Calculated properties

| compound | case | functional | remark | result |
|---|---|---|---|---|
| In$_{0.0625}$Al$_{0.9375}$As$_{0.75}$P$_{0.1875}$Sb$_{0.0625}$/Ga$_{0.375}$Al$_{0.625}$As interface, coherently strained to (001)-oriented GaAs | - | HSE06+SOC | - | band offset CBM(Al$_{0.625}$Ga$_{0.375}$As) − CBM(In$_{0.0625}$Al$_{0.9375}$As$_{0.75}$P$_{0.1875}$Sb$_{0.0625}$) 0.234 eV; band offset VBM(In$_{0.0625}$Al$_{0.9375}$As$_{0.75}$P$_{0.1875}$Sb$_{0.0625}$) − VBM(Al$_{0.625}$Ga$_{0.375}$As) -0.111 eV; calculated energy gap of In$_{0.0625}$Al$_{0.9375}$As$_{0.75}$P$_{0.1875}$Sb$_{0.0625}$ 1.832 eV; calculated energy gap of Ga0.375Al0.625As 1.955 eV |
| CoAl/GaSb (001) Schottky contact | - | r²SCAN | - | γ$_{int}$ 1.38 J/m² |
| HfPd$_{3}$/AlGaN$_{2}$ (000$\bar{1}$) Schottky contact | - | r²SCAN | - | γ$_{int}$ 1.85 J/m² |
| Nb$_{3}$Ge (110) (Pm$\bar{3}$n)/InAs (110) (F$\bar{4}$3m) stack | - | r2SCAN+rVV10 | - | d$_{min}$ (film–substrate) 2.58 Å; interface dipole -1.10 eV |
| Al$_{0.125}$In$_{0.875}$Sb/Cd$_{0.625}$Mg$_{0.375}$Se$_{0.125}$Te$_{0.875}$ interface, coherently strained to (110)-oriented InSb | - | HSE06+SOC | this method failed a lab check: barrier for electrons | band offset CBM(Cd$_{0.625}$Mg$_{0.375}$Se$_{0.125}$Te$_{0.875}$) − CBM(In$_{0.875}$Al$_{0.125}$Sb) 0.500 eV |
| ScNi$_{2}$/CdTe (001) Schottky contact | - | r2SCAN with HSE06 band edges | this method failed its lab check | Schottky barrier to the conduction band 0.37 eV; Schottky barrier to the valence band 0.88 eV |
| ZrO$_{2}$ (100) (Pca2$_{1}$)/CaO$_{2}$ (001) (I4/mmm) stack | - | r2SCAN+rVV10 | - | separation work 0.80 J/m²; d$_{min}$ (film–substrate) 2.15 Å; interface dipole 1.30 eV |
| Sr$_{3}$Co/ZrO$_{2}$ stack | - | r2SCAN with HSE06 band edges | a learned potential made the glass; doubtful | Schottky barrier to the valence band 4.37 eV |
| CoO (100) (Fm$\bar{3}$m)/MgAl$_{2}$O$_{4}$ (100) (Fd$\bar{3}$m) stack | - | r2SCAN+rVV10 | - | d$_{min}$ (film–substrate) 1.83 Å |
| PdCu3 on O-terminated diamond(001) | - | r²SCAN | - | γ$_{int}$ -0.69 J/m² |
| GaAs/In$_{0.0625}$Al$_{0.9375}$As$_{0.9375}$Sb$_{0.0625}$ interface, coherently strained to (001)-oriented GaAs | - | HSE06+SOC | - | band offset CBM(In$_{0.0625}$Al$_{0.9375}$As$_{0.9375}$Sb$_{0.0625}$) − CBM(GaAs) 0.084 eV; band offset VBM(GaAs) − VBM(In$_{0.0625}$Al$_{0.9375}$As$_{0.9375}$Sb$_{0.0625}$) 0.376 eV; calculated energy gap of GaAs 1.304 eV; calculated energy gap of In$_{0.0625}$Al$_{0.9375}$As$_{0.9375}$Sb$_{0.0625}$ 1.764 eV |
| Ag$_{2}$O (110) (Pn$\bar{3}$m)/Si (110) (Fd$\bar{3}$m) stack | - | r2SCAN+rVV10 | - | separation work 3.14 J/m²; d$_{min}$ (film–substrate) 1.65 Å; interface dipole -0.57 eV |
| Pm-3m MgAu(110) on Fm-3m CoSi2(111) | - | r2SCAN+rVV10 | - | separation work 2.28 J/m²; d$_{min}$ (film–substrate) 2.42 Å; Φ(MgAu) − Φ(CoSi$_{2}$) -1.05 eV |
| ZrSi/Si (110) Schottky contact, with Sb segregated at the interface | - | r2SCAN with HSE06 band edges | this method failed its lab check | Schottky barrier to the conduction band 0.23 eV; Schottky barrier to the valence band 0.89 eV |
| TeO$_{2}$ (101) (P4$_{1}$2$_{1}$2) on Si$_{2}$N$_{2}$O (010) (Cmc2$_{1}$) | - | r2SCAN+rVV10 with HSE06 band edges | - | band offset VBM(TeO$_{2}$) − VBM(Si$_{2}$N$_{2}$O) 0.90 eV; band offset CBM(TeO$_{2}$) − CBM(Si$_{2}$N$_{2}$O) -1.62 eV |
| amorphous Y2O3 on InGaAs2 | - | r2SCAN with hybrid band edges | a learned potential made the glass; this method failed its lab check | band offset CBM(Y$_{2}$O$_{3}$) − CBM(InGaAs$_{2}$) 2.441 eV; band offset VBM(InGaAs$_{2}$) − VBM(Y$_{2}$O$_{3}$) 2.502 eV |
| TiOs on 3C-SiC(110) | - | r2SCAN with HSE06 band edges | this method failed its lab check | Schottky barrier to the conduction band 0.09 eV; Schottky barrier to the valence band 2.13 eV |
| Ga$_{0.1875}$Al$_{0.8125}$N/In$_{0.125}$Al$_{0.5625}$Ga$_{0.3125}$N interface, coherently strained to (0001)-oriented GaN | - | HSE06+SOC | - | band offset CBM(In$_{0.125}$Al$_{0.5625}$Ga$_{0.3125}$N) − CBM(Al$_{0.8125}$Ga$_{0.1875}$N) -0.768 eV; calculated energy gap of Ga0.1875Al0.8125N 4.669 eV; calculated energy gap of In$_{0.125}$Al$_{0.5625}$Ga$_{0.3125}$N 3.778 eV |
| InGaAs$_{2}$ (100) (P$\bar{4}$m2) [zincblende (110)] on HfSe$_{2}$ (0001) (P$\bar{3}$m1) | - | r2SCAN+rVV10 with HSE06 band edges | - | band offset VBM(InGaAs$_{2}$) − VBM(HfSe$_{2}$) 0.67 eV; band offset CBM(InGaAs$_{2}$) − CBM(HfSe$_{2}$) 0.23 eV |
| YTe on α-Ga2O3(0001) | - | r²SCAN | - | γ$_{int}$ -3.33 J/m² |
| Ga$_{2}$AsP (100) (P$\bar{4}$m2) [zincblende (110)] on ZnSiAs$_{2}$ (110) (I$\bar{4}$2d) | - | HSE | not checked against measurements | band offset VBM(Ga$_{2}$AsP) − VBM(ZnSiAs$_{2}$) -0.06 eV; band offset CBM(Ga$_{2}$AsP) − CBM(ZnSiAs$_{2}$) 0.01 eV |
| InGaSb$_{2}$ (100) (P$\bar{4}$m2) [zincblende (110)]/La$_{2}$Hf$_{2}$O$_{7}$ (110) (Fd$\bar{3}$m) stack | - | r2SCAN+rVV10 | - | separation work 0.46 J/m²; d$_{min}$ (film–substrate) 2.16 Å; interface dipole 1.19 eV |
| MnP-structured PtSi (210)/CuPd (110) interface | - | r2SCAN+rVV10 | this method failed its lab check | ideal work of separation (W$_{sep}$) 3.08 J/m²; W$_{adh}$ (upper limit 2 × metal surface energy) 3.08 J/m²; contact angle 55 deg |
| interstitial O atom at the GaP-on-Si(001) interface | 0.84×10¹⁴ per cm² | r²SCAN | - | dopant segregation energy (interface minus Si bulk) -0.10 eV; segregation energy from bulk GaP -1.58 eV; change in the band discontinuities (GaP minus silicon) 0.01 eV |
| tugarinovite-structured WO$_{2}$ (111)/Pb (001) interface | - | r2SCAN+rVV10 | - | ideal work of separation (W$_{sep}$) 0.75 J/m²; W$_{adh}$ (upper limit 2 × metal surface energy) 0.75 J/m²; contact angle 52 deg; vertical distance across the interface 2.24 Å |
| HfGe$_{2}$/4H-SiC (0001) Schottky contact | - | r²SCAN | - | γ$_{int}$ 1.56 J/m² |
| P42/nmc ZrO2(101) on monolayer SnS2 | - | r2SCAN+rVV10 | an idealized interface; this method failed its lab check | inverse interfacial capacitance density in the optical limit 5.1 m²/F; extra SiO₂-equivalent thickness with electronic screening only 1.8 Å |
| AlAs0.6875Sb0.3125/In0.5625Ga0.4375As on InP(001) | - | HSE06+SOC | - | band offset CBM(In$_{0.5625}$Ga$_{0.4375}$As) − CBM(AlAs$_{0.6875}$Sb$_{0.3125}$) -0.793 eV; band offset VBM(AlAs$_{0.6875}$Sb$_{0.3125}$) − VBM(In$_{0.5625}$Ga$_{0.4375}$As) -0.130 eV; calculated energy gap of AlAs$_{0.6875}$Sb$_{0.3125}$ 1.523 eV; calculated energy gap of In$_{0.5625}$Ga$_{0.4375}$As 0.601 eV |
| film of Cu2ZnGeS4(001) on 4H SiC(11-20) | - | r2SCAN+rVV10 | - | separation work 1.34 J/m²; d$_{min}$ (film–substrate) 1.98 Å; interface dipole -1.03 eV |
| monolayer ZrS$_{2}$/Ta (100) interface | - | r2SCAN+rVV10 with HSE06 band edges | the sheet didn't stay whole; this method failed a lab check: a barrier's change between two contacts, against spectra | Schottky barrier to the conduction band 0.643 eV; Schottky barrier to the valence band 1.343 eV |
| amorphous Hf2Y2O7 on GaN | - | dielectric-dependent PBE0 | a learned potential made the glass | calculated insulator band gap 6.184 eV |
| crystalline Ru$_{3}$Pt/ZrO$_{2}$ stack, interfacial oxygen 2 nm⁻² | - | r2SCAN with HSE06 band edges | a learned potential made the glass; doubtful | Schottky barrier to the valence band 2.808 eV |